Calculated properties

| Compound | Case | Functional | Remark | Result |
|---|---|---|---|---|
| a-SrTiO3 | reaction Ti-O + H2 → Ti-H + H-O of one molecule with one Ti-O bond, for one 1.79 Å Ti–O bond chosen for a low-energy transition state, attacked Ti bonded to 5 O, leaving O bonded to 1 Ti and 3 Sr at 108°, 119° and 131° to that bond | rev-vdW-DF2 on r²SCAN+rVV10 geometries | barely checked against measurements; a learned potential made the glass; other bonds change too; probably about 0.2 eV too low, to judge by coupled cluster on molecules; the search is unsure in glasses with a metal; reducing the cations instead may be far more favourable; the attacked bond doesn't fully break | ETS (vs. free gas + empty glass) 0.82 eV |
| a-Si3N4 (NH2 areal density = 4.3 nm⁻², NH areal density = 4.3 nm⁻²) | etch step (*N)2SiF2 + HCl(g) → (*N)SiClF2 + *NH (HCl breaking the Si-N back bond; once the site has reacted with 1 HF), Si site with initial bond lengths Si-F 1.59, 1.60 Å and Si-N 1.71, 1.73 Å, breaking the 1.71 Å bond, 1.16 nm² cell | rev-vdW-DF2//r²SCAN+rVV10 | r2SCAN+rVV10 missed its lab check on barriers; a higher saddle may lie on the way; its edge-sharing tetrahedra may be unusually reactive; one patch of a glass that a learned potential made; one site of one small amorphous model; the saddle covers only a later part of the step; the saddle may be that of another motion; the surface is metastable, as it has a lower form | transition state energy ETS referenced to the free reactants 0.52 eV |
| a-GeO2 | reaction Ge-O + NH3 → Ge-NH2 + H-O of one molecule with one Ge-O bond, single reaction site picked for a low TS: breaking bond 1.75 Å, first shell of attacked Ge 4 O, first shell of leaving O 2 Ge, angle at leaving atom 160° | r²SCAN on r²SCAN+rVV10 geometries | barely checked against measurements; a learned potential made the glass; probably about 0.2 eV too low, to judge by coupled cluster on molecules; the product is barely a minimum | ETS (vs. free gas + empty glass) -0.02 eV; ETS − E(lowest state of the molecule beside the bond) 0.95 eV |
| a-In2O3 | reaction In-O + NH3 → In-NH2 + H-O of one molecule with one In-O bond, averaged over 3 representative bonds | r²SCAN on r²SCAN+rVV10 geometries | barely checked against measurements; a learned potential made the glass; probably about 0.2 eV too low, to judge by coupled cluster on molecules; the search is unsure in glasses with a metal; at some sites the attacked bond doesn't fully break; at some sites it includes a lasting rearrangement of the glass | ETS (vs. free gas + empty glass) 2.94 eV |
| amorphous GeS2 | reaction Ge-S + NH3 → Ge-NH2 + H-S of one molecule with one Ge-S bond, at one 2.22 Å bond picked as typical, with the attacked Ge bonded to 4 S, and the leaving S to 2 Ge at an angle of 100° to the bond | rev-vdW-DF2 on r²SCAN+rVV10 geometries | barely checked against measurements; a learned potential made the glass; other bonds change too; probably about 0.2 eV too low, to judge by coupled cluster on molecules; the highest of 2 saddles | ETS (vs. free gas + empty glass) 1.10 eV |
| amorphous sp²-BN | reaction B-N + H2S → B-SH + H-N of one molecule with one B-N bond, averaged over 3 representative bonds | r²SCAN+rVV10 | barely checked against measurements; the glass is a bond-switching model; probably about 0.2 eV too low, to judge by coupled cluster on molecules; at some sites the attacked bond doesn't fully break; at some sites a higher saddle may lie on the way | ETS (vs. free gas + empty glass) 2.00 eV; ETS − E(lowest state of the molecule beside the bond) 2.22 eV |
| a-Al2SiO5 | reaction Si-O + H2 → Si-H + H-O of one molecule with one Si-O bond, at a representative 1.64 Å Si–O bond, with the attacked Si coordinated by 4 O, and the leaving O by 1 Si and 2 Al at 128° and 132° to that bond | r²SCAN on r²SCAN+rVV10 geometries | barely checked against measurements; a learned potential made the glass; other bonds change too; probably about 0.2 eV too low, to judge by coupled cluster on molecules; the search is unsure in glasses with a metal | ETS (vs. free gas + empty glass) 2.88 eV; ETS − E(lowest state of the molecule beside the bond) 2.68 eV |
| a-ZrSiO4 | reaction Si-O + H2 → Si-H + H-O of one molecule with one Si-O bond, at one 1.61 Å bond between the attacked Si (bonded to 4 O) and the leaving O (bonded to 1 Si and 1 Zr, bond angle 126°), selected for its low transition state | r²SCAN on r²SCAN+rVV10 geometries | barely checked against measurements; a learned potential made the glass; other bonds change too; probably about 0.2 eV too low, to judge by coupled cluster on molecules; the search is unsure in glasses with a metal; the attacked bond doesn't fully break | ETS (vs. free gas + empty glass) 1.46 eV; ETS − E(lowest state of the molecule beside the bond) 1.37 eV |
| a-Ta3N5 | reaction Ta-N + CH3OH → Ta-OCH3 + H-N of one molecule with one Ta-N bond, a single bond of length 2.11 Å selected for low TS energy, target Ta bound to 6 N, departing N bound to 4 Ta at 95°, 119° and 148° from the bond | r²SCAN on r²SCAN+rVV10 geometries | barely checked against measurements; a learned potential made the glass; other bonds change too; probably about 0.2 eV too low, to judge by coupled cluster on molecules; the search is unsure in glasses with a metal; the attacked bond doesn't fully break | ETS (vs. free gas + empty glass) 1.72 eV; ETS − E(lowest state of the molecule beside the bond) 0.59 eV |
| α-cristobalite SiO2(101) with 4.9 NH2 per nm² | etch step (*O)SiF3 + HF(g) + H2O(g) → *OH + H2O(g) + SiF4(g) (HF breaking the last Si-O back bond, with H2O as the proton's relay; once the site has reacted with 2 HF), supercell cross-section 1.63 nm² | rev-vdW-DF2//r²SCAN+rVV10 | r2SCAN+rVV10 missed its lab check on barriers; a higher saddle may lie on the way; a lower path may exist; the saddle covers only a later part of the step; the surface is metastable, as it has a lower form | transition state energy ETS referenced to the free reactants -0.39 eV |
| a-Ga2O3 | reaction Ga-O + H2S → Ga-SH + H-O of one molecule with one Ga-O bond, for one 1.91 Å Ga–O bond chosen for its low-energy transition state, attacked Ga coordinated by 5 O, leaving O by 3 Ga, Ga–O–Ga angles 120° and 121° to that bond | PBE0-D3(BJ) on r²SCAN+rVV10 geometries | barely checked against measurements; a learned potential made the glass; other bonds change too; probably about 0.2 eV too low, to judge by coupled cluster on molecules; the search is unsure in glasses with a metal; the attacked bond doesn't fully break | ETS (vs. free gas + empty glass) 0.57 eV; ETS − E(lowest state of the molecule beside the bond) 0.66 eV |
| fluorinated Y2O3(111) surface of the bixbyite phase at a F coverage of 3.1 nm⁻² | ligand transfer F* + TiCl4 → Cl* + TiFCl3, which hands Cl to a top Y atom (originally bonded to 3 O and 3 F), 1.94 nm^2 surface supercell | RPBE//r²SCAN+rVV10 | r2SCAN+rVV10 missed its lab check on barriers; the saddle covers only part of the step | apparent activation barrier relative to the separated reactants 0.23 eV |
| silicon-rich hydrogenated amorphous silicon nitride (SiN:H) with 13% H (modelled as Si52N56H16) | reaction Si-Si + NH3 → Si-NH2 + H-Si of one molecule with one Si-Si bond, at one 2.37 Å bond picked as typical, with the attacked Si bonded to 2 N and 2 Si, and the leaving Si to 1 H, 2 N and 1 Si at angles of 100°, 114° and 119° to the bond | r²SCAN on r²SCAN+rVV10 geometries | barely checked against measurements; the glass is a bond-switching model; other bonds change too; probably about 0.2 eV too low, to judge by coupled cluster on molecules; the highest of 2 saddles; a higher saddle may lie on the way | ETS (vs. free gas + empty glass) 3.09 eV; ETS − E(lowest state of the molecule beside the bond) 3.43 eV |
| a-Al3O3N | reaction Al-N + H2 → Al-H + H-N of one molecule with one Al-N bond, attack at Al with 2 O and 2 N nearest neighbors, breaking a typical 1.85 Å bond to N, which has 4 Al neighbors and bond angles of 85°, 107° and 125° with that bond | rev-vdW-DF2 on r²SCAN+rVV10 geometries | barely checked against measurements; a learned potential made the glass; other bonds change too; probably about 0.2 eV too low, to judge by coupled cluster on molecules; the search is unsure in glasses with a metal; the attacked bond doesn't fully break | ETS (vs. free gas + empty glass) 2.62 eV |
| low-k organosilicate glass (SiCOH) with a 1:3 CH3:Si ratio (Si30C10O55H30 supercell) | reaction Si-O + H2S → Si-SH + H-O of one molecule with one Si-O bond, single reaction site picked for a low TS: breaking bond 1.63 Å, first shell of attacked Si 4 O, first shell of leaving O 2 Si, angle at leaving atom 126° | rev-vdW-DF2 on r²SCAN+rVV10 geometries | barely checked against measurements; the glass is a bond-switching model; probably about 0.2 eV too low, to judge by coupled cluster on molecules | ETS (vs. free gas + empty glass) 1.19 eV; ETS − E(lowest state of the molecule beside the bond) 1.66 eV |
| amorphous Si4O5N2 | reaction Si-O + H2 → Si-H + H-O of one molecule with one Si-O bond, at one 1.65 Å bond picked as typical, with the attacked Si bonded to 2 O and 2 N, and the leaving O to 2 Si at an angle of 139° to the bond | r²SCAN+rVV10 | barely checked against measurements; a learned potential made the glass; probably about 0.2 eV too low, to judge by coupled cluster on molecules; the highest of 2 saddles | ETS (vs. free gas + empty glass) 2.65 eV; ETS − E(lowest state of the molecule beside the bond) 2.53 eV |